formula & symmetry & system & method & result \\
\hline
Pb2MgSSe2 & I4mm & on the lattice of Pb2CdSSe2 & HSE06 & calculated VBM–CBM gap 1.52 eV \\
intermetallic Re3Pt12Cu & P4/mmm & - & SevenNet-0 (machine-learned potential) & formation energy -0.09 eV per atom \\